Within r2SCAN+rVV10, an Ir dopant on a Ga site in ordered Ga0.5Al0.5Sb (P-4m2) (alloy with ordered site occupancies) is found to have a QTAIM charge of the Ir atom with the defect in the +1 charge state of -0.66 e. Ir on Ga's site in CuAu-ordered GaAlAs2 (P-4m2) (an ordered alloy) was studied in r2SCAN (remark: this charge state isn't settled), where its QTAIM charge of the Ir atom with the defect in the 0 charge state equals -0.22 e and its QTAIM charge of the Ir atom with the defect in the -1 charge state equals -0.24 e.